zircon (ZrSiO4), tantalum interstitial by HSE06 (remark: this charge state isn't settled) => nearest-neighbour distance dNN of Ta (neighbour: O), charge +5 1.81 Å, nearest-neighbour distance dNN of Ta (neighbour: O), charge +4 1.95 Å, nearest-neighbour distance dNN of Ta (neighbour: O), charge +3 2.01 Å, nearest-neighbour distance dNN of Ta (neighbour: O), charge +2 2.07 Å, nearest-neighbour distance dNN of Ta (neighbour: O), charge +1 2.12 Å, nearest-neighbour distance dNN of Ta (neighbour: O), charge 0 2.16 Å
the reaction Ir(CH2CHCH2)(CO)3* → Ir(CH2CCH2)(CO)3* + H* on Ir(111) precovered with 5.6 NH per nm², 1.61 nm² cell by harmonic transition-state theory on rev-vdW-DF2 (remark: this method missed its lab check on clean surfaces' barriers; a bond is so stretched that an adsorbate may be little more than its pieces; a ligand is bound by another atom than usual; the layer rearranges into a higher form than its reference, and a lower one may exist; an adsorbed state may be short-lived; the layer has a lower arrangement that the search missed; the search may have missed a lower arrangement of the layer; may be too fast, as any rise to the separated fragments isn't counted) => 200 °C forward rate constant, log10(k/s⁻¹) 11.1, 300 °C forward rate constant, log10(k/s⁻¹) 11.5, 400 °C forward rate constant, log10(k/s⁻¹) 11.7
amorphous Si3N4 with F and NH surface densities of 4.3 and 4.3 nm⁻², respectively, etch step (*N)3SiF + CF4(g) → (*N)2SiF2 + *N(CF3) (CF4 breaking the Si-N back bond), cleavage of the 1.73 Å bond of the Si initially coordinated by F at 1.58 Å and N at 1.73, 1.77 and 1.80 Å, cell area 1.16 nm² by rev-vdW-DF2//r2SCAN+rVV10 (remark: not checked against measurements; one patch of a glass that a learned potential made; one site of one small amorphous model; the surface is metastable, as it has a lower form) => initial-state adsorption energy Ead (negative for binding) -0.25 eV, reaction energy ΔE at the best site identified (product minus isolated reactants) -0.74 eV
Ga at the Σ5 (310)[001] symmetric tilt grain boundary in fcc Al, one solute atom per 1.01 nm² by r2SCAN (remark: only its sign was checked against measurements) => change in Griffith work of interfacial separation per solute atom (Rice-Wang, negative if embrittling), solute at the energetically preferred site on either fracture surface -0.31 eV, work of separation with solute minus that without, per area (solute at the most stable site of either fracture surface) -0.05 J/m²
amorphous ternary oxide containing indium and zinc in a mole ratio of 1 to 3, O atom (bonded to 1 In and 3 Zn; 3.58 Å from the defect) at an O vacancy with one H 3.4 Å away (charge -1; as H on metal; the missing O was bonded to 3 In and 1 Zn; the metals nearest to the vacant site are In at 1.7 Å, Zn at 2.0 Å, Zn at 2.2 Å, Zn at 2.7 Å and Zn at 3.0 Å) by r2SCAN (remark: such values missed their lab check; a learned potential made the glass; it may ionize in a larger cell; metals trap two of the electrons, and in HSE06 such forms are almost never as stable as charge +1; the sign means little, as η is near 1) => ¹⁷O NMR quadrupolar coupling parameter C_Q 4.13 MHz, quadrupolar asymmetry 0.97
reaction AlH3(N(CH3)3)* → AlH3* + N(CH3)3* on Al/Sc-terminated Al3Sc(111) precovered with 5.2 I per nm², cell cross-section 1.16 nm^2 by optB88-vdW//rev-vdW-DF2 (remark: the same calculation in rev-vdW-DF2 missed its lab check on clean surfaces' barriers; no saddle was found on the path) => maximum energy along the proposed reaction path, relative to the gas-phase reactant -0.03 eV, adsorbate-induced change in the proposed pathway's maximum energy with respect to the clean surface (gas reference) 0.84 eV
polar orthorhombic HfO2 (space group 29) with cation-site Na at 6.25% and compensating O vacancies on 4.69% of the O sublattice, zero pressure, one Hf30Na2O61 SQS by r2SCAN+rVV10 => mean Z* of Na 1.13 e, mean Z* of Hf 5.12 e, mean Z* of O -2.55 e
α-Al2O3 [R-3c], Zn on Al's site next to a vacancy of Al, charge -1, spin 3/2, about C1 symmetry, nucleus: Al with 6 O at 1.82 to 2.00 Å, 3.71 Å from the atom with the most spin, mean of 2 alike by r2SCAN on HSE06 geometries (remark: the ground state is unsure) => ²⁷Al nuclear quadrupole coupling constant (NQCC) 3.32 MHz, local spin population from Voronoi analysis -0.005 electrons
amorphous InGaZnO4 cooled from the melt at 3 K/ps, In atom (bonded to 5 O; 3.77 Å from the defect) at an O vacancy (charge +2; the missing O was bonded to 2 Ga and 2 Zn; nearest metals Ga at 2.1 Å, Zn at 2.2 Å, Zn at 2.3 Å, Ga at 2.4 Å and In at 3.4 Å) by r2SCAN (remark: not checked against measurements; a learned potential made the glass; without the cell's charged background, about 0.2 eV higher per unit of positive charge; with the core hole its sign may differ) => initial-state In 1s binding energy relative to the average for indium in the defect-free film -0.12 eV, initial-state In 1s core-level binding energy shift relative to the same atom in the defect-free structure -0.08 eV
amorphous ternary oxide containing indium and zinc in a mole ratio of 2 to 1, In atom (bonded to 5 O; 3.17 Å from the defect) at interstitial H (charge -1; as a hydroxyl; nearest metals Zn at 2.5 Å, In at 2.5 Å, Zn at 2.5 Å, In at 2.9 Å and Zn at 3.1 Å) by LAK on r2SCAN geometries (remark: such values missed their lab check, which had only other elements; a learned potential made the glass; it may ionize in a larger cell; metals trap two of the electrons, and in HSE06 such forms are almost never as stable as charge +1) => quadrupole coupling constant C_Q of ¹¹⁵In 123 MHz
the reaction CH2CHCCH* → CH2CHCC* + H* on Si/Ti-terminated Ti5Si3(0001) by RPBE//rev-vdW-DF2 (remark: not checked against measurements; the program warned about an electronic state) => surface reaction energy ΔE, each adsorbate in its own cell -0.29 eV
In-Ga-Zn oxide (amorphous, 1:4:1 metal atomic ratio), In atom (bonded to 6 O; 3.38 Å from the defect) at an O vacancy (charge +2; the missing O was bonded to 3 Ga; nearest metals Ga at 1.6 Å, Ga at 2.3 Å, Ga at 3.0 Å, Ga at 3.2 Å and Ga at 3.3 Å) by r2SCAN (remark: such values missed their lab check, which had only other elements; a learned potential made the glass; includes a lasting rearrangement of the glass) => quadrupole coupling constant C_Q of ¹¹⁵In 193 MHz, quadrupolar asymmetry 0.40
Si2N2O on Si(001), Si atom (bonded to 2 N at 1.74 to 1.76 Å and 2 Si at 2.29 to 2.43 Å; 1.0 Å from the defect's centre; 2.6 Å into the amorphous Si2N2O from the interface) at an N vacancy (charge -1; 3.2 Å into the amorphous Si2N2O from the interface) in a stack by HSE06 ΔSCF (remark: atoms' shifts narrowly missed their lab check; one small model of the interface; the frozen core made Si's shifts 12% too large in test molecules) => EB(Si 2p, with defect) − EB(Si 2p, same atom without defect) -1.37 eV
hydroxylated bixbyite In2O3(111), with 3.4 bridging OH per nm², reaction O-H* + ZrCl4 → O-ZrCl3* + HCl (first ligand exchange), 1.78 nm² cell by rev-vdW-DF2//r2SCAN+rVV10 (remark: not checked against measurements) => overall reaction energy ΔE (isolated reactants → isolated products) -0.41 eV, reaction energy at the best site found, after byproduct desorption and relative to the separated reactants -0.98 eV
a single Ir adatom at a close-packed step of Nb(110) by transition-state theory on RPBE with PBEsol's prefactor (remark: the same calculation in r2SCAN+rVV10 missed its lab check on barriers; the adatom is metastable, as it's lower once it enters or rearranges the surface; the slab's magnetism may be an artefact) => hopping rate per path along the step edge, at its foot, at 25 °C 1300 s⁻¹, hopping rate per path along the step edge, at its foot, at 100 °C 87000 s⁻¹, hopping rate per path along the step edge, at its foot, at 250 °C 1.1e+07 s⁻¹, hopping rate per path along the step edge, at its foot, at 400 °C 1.5e+08 s⁻¹
antipolar ZrO2 (orthorhombic, Pbca, No. 61) with site occupancies of 12.5% Gd (cation) and 6.25% F (anion), zero pressure, one Zr28Gd4O60F4 SQS by LDA (remark: not checked against measurements) => pseudocubic lattice parameter, shortest axis 5.046 Å, intermediate edge length of the pseudocubic cell 5.094 Å, long-axis lattice parameter of the pseudocubic cell 5.240 Å
α-cristobalite SiO2(101) surface with 4.9 single silanol groups/nm², reaction O-SiH3* + HCOOH → O-SiH2(O2CH)* + H2 (co-reactant's ligand exchange; following O-H* + SiH3(NiPr2) → O-SiH3* + HNiPr2; the grafted Si is bonded to one O of the surface), slab area 1.63 nm² per cell by r2SCAN+rVV10 => energy of the slab's highest occupied state with respect to vacuum after reaction and desorption of any gaseous byproduct -7.46 eV, E_LUMO − E_vac of the slab after reaction, with any gaseous byproduct removed -1.61 eV, change in outward dipole moment per cell from the pre-reaction to the post-reaction surface (any gaseous product removed) 0.06 e Å
dimerized (100) surface of Si0.5Ge0.5 with (2×1) periodicity and one chlorine atom adsorbed on each dimer atom, Al atom (in C4H10AlO; bonded to O and C, and to Cl of the surface) of reacted AlMe2(OiPr) (split into C4H10AlClO (with Cl from the slab, with no bond to the surface) and CH3 (on Ge)), adsorption density 0.82 nm⁻² by r2SCAN ΔSCF on r2SCAN+rVV10 geometries (remark: not checked against measurements; one random arrangement of the alloy; other products may be lower) => ΔEb(Al 2p3/2) relative to the Al site with bonds to O and 2 C in an isolated Me2Al(OiPr) molecule 0.21 eV, initial-state part of the Al 2p3/2 shift (relative to Al bonded to O and 2 C in gaseous AlMe2(OiPr)) 1.37 eV, final-state (screening) contribution to the Al 2p3/2 core-level binding-energy shift relative to Al bonded to O and 2 C in gaseous AlMe2(OiPr) -1.16 eV
In-Ga-Zn oxide (amorphous, 2:3:1 metal atomic ratio), O atom (bonded to 1 In and 2 Ga; 3.48 Å from the defect) at interstitial H (charge +1; as a hydroxyl; nearest metals In at 2.5 Å, In at 2.6 Å, In at 2.8 Å, In at 2.9 Å and Ga at 3.1 Å) by LAK on r2SCAN geometries (remark: such values missed their lab check; a learned potential made the glass) => ¹⁷O NMR quadrupolar coupling parameter C_Q 5.18 MHz
luzonite Ga0.75Al0.25As [#215], niobium substituting for gallium, atomically ordered alloy, growth limit most favourable to defect formation, niobium and gallium chemical potentials of -1.35 and -0.67 eV, respectively, measured from the elements by r2SCAN with HSE06 band edges (remark: not checked against measurements) => E_f(q = +2, EF = E_VBM) 1.91 eV, E_f(q = +1, EF = E_VBM) 1.93 eV, E_f(q = 0, EF = E_VBM) 2.38 eV, E_f(q = -1, EF = E_VBM) 4.28 eV, formation energy ΔEf with the Fermi level at the center of the bandgap 2.38 eV
C [Fd-3m], Mg on C's site next to interstitial H, net spin 1 μB at charge 0 and 0 μB at charge -1 by HSE06 (remark: such values missed their lab check) => free-to-bound emission linewidth at 0 K (electron capture in charge state 0) 0.30 eV, 0 K emission peak width (FWHM) for capture of a VBM hole by the -1 charge state 0.19 eV
amorphous In-Ga oxide (In:Ga = 1:2), O atom (bonded to 2 In and 1 Ga; 3.72 Å from the defect) at interstitial H (charge +1; as a hydroxyl; nearest metals Ga at 2.3 Å, In at 2.4 Å, In at 2.6 Å, Ga at 2.7 Å and In at 2.9 Å) by LAK on r2SCAN geometries (remark: such values missed their lab check; a learned potential made the glass) => ¹⁷O NMR quadrupolar coupling parameter C_Q 3.55 MHz
the aqueous cleavage of the Ge-H bond of Ge(SiH3)3-H (a cluster model of SiGe) by OH⁻ with N(CH3)4⁺, 3 further explicit waters, etchant at 1 mol/L, its parts already together, direct path with no adduct by ωB97M-V/C-PCM//B3LYP-D4 (remark: this method missed its lab check; the change with temperature is unreliable; rough, as its top isn't a saddle; ωB97M-V's barriers for Ge and SiGe are far above those from measured etch rates) => log10 of the Eyring rate constant per bond (s⁻¹) at 80 °C and 1 M preassociated etchant -6.3
In-Ga-Zn oxide (amorphous, 2:1:2 metal atomic ratio), O atom (bonded to 2 In, 1 Ga and 1 Zn; 3.25 Å from the defect) at interstitial H (charge -1; as a hydroxyl; nearest metals Zn at 2.4 Å, Zn at 2.5 Å, In at 2.7 Å, In at 2.9 Å and In at 3.0 Å) by HSE06 on r2SCAN geometries (remark: such values missed their lab check; a learned potential made the glass; it may ionize in a larger cell; metals trap two of the electrons, and in HSE06 such forms are almost never as stable as charge +1; includes a lasting rearrangement of the glass; the sign means little, as η is near 1) => ¹⁷O NMR quadrupolar coupling parameter C_Q 1.93 MHz
amorphous ternary oxide containing indium and zinc in a mole ratio of 5 to 1, O atom (bonded to 3 In and 1 Zn at 2.07 to 2.19 Å), defect-free quenched configuration #4 by HSE06 on r2SCAN geometries (remark: such values missed their lab check; a learned potential made the glass) => ¹⁷O NMR quadrupolar coupling parameter C_Q 2.03 MHz
(2×1)-reconstructed Si(100) surface with each dimer capped by one NH2 and one H and all NH2 on the same side of the row, band of the bend of SiH bonded to three Si (6 modes per cell) at the reacting site after the step N-H* + HfCl4 → N-HfCl3* + HCl, supercell cross-section 1.2 nm² by PBEsol (remark: the product may have lower forms) => intensity-weighted band center in the harmonic approximation 580 cm⁻¹
polar orthorhombic (Pca21) ZrO2 with La on 6.25% of the cation sites and compensating vacancies on 1.56% of the O sites, (001) film at -1% biaxial strain, one quasi-random Zr30La2O63 cell, uniform polarization reversal with the polar and spacer layers swapping roles by PBEsol (remark: the same calculation in r2SCAN+rVV10 missed its lab check; real films switch at far lower fields) => intrinsic switching field from the maximum slope of the energy path, forward 8.0 MV/cm, homogeneous-switching coercive field from the path's steepest slope, backward 1.9 MV/cm
O3 adsorbed on bare RuO2(110), coverage 0.85 per nm², intact by rev-vdW-DF2 (remark: the same calculation in r2SCAN+rVV10 missed its lab check; at best metastable, as a reacted form is lower in r2SCAN+rVV10) => adsorption energy (negative if bound) -2.94 eV
bare TiN(100), band of the antisymmetric Ti-N stretch of N bonded to Hf and five Ti (one mode per cell) at the reacting site after the step HfCl4 → HfCl3* + Cl*, 1.2 nm² cell by PBEsol (remark: the product may have lower forms) => mean length of the bonds involved in the stretch 2.218 Å
bare GaAs(111)A(2×2) slab, reaction Ga(CH3)3(g) → Ga(CH3)2* + CH3* (dissociative adsorption; Ga(CH3)2 goes to the As atom and CH3 to the Ga atom) at two bonded surface atoms (bare Ga and bare As), periodic surface cell, 1.66 nm² by r2SCAN+rVV10 => ZPE contribution to the surface reaction barrier Ea, referenced to the adsorbed reactant 0.03 eV, difference in zero-point energy between the transition state and the separated reactants 0.07 eV, ZPE correction to the adsorption energy of the unreacted adsorbed state 0.04 eV, zero-point energy correction to the reaction energy from the separated reactants to the product 0.06 eV
monoclinic HfO2 [#14], zirconium-tantalum pair (Zr_Hf–Ta_Hf), charge 0, spin 1/2, about C1 symmetry, nucleus: Hf with 7 O at 2.04 to 2.26 Å, 3.29 Å from the atom with the most spin by PBEsol on HSE06 geometries => local spin population from Voronoi analysis 0.002 electrons
cluster of 2 palladium atoms on a bare (10-10)-oriented wurtzite ZnO substrate, lowest-lying isomer found, unreacted with the support by HSE06+D3(BJ)//r2SCAN+rVV10 (remark: the same calculation in r2SCAN+rVV10 missed its lab check) => binding energy per atom relative to isolated adatoms (positive = bound) 0.24 eV, E_detach (one atom to an isolated adatom) 0.48 eV, cohesive energy per atom of the adsorbed cluster, including its bonding to the surface, vs. free atoms (positive = bound) 1.99 eV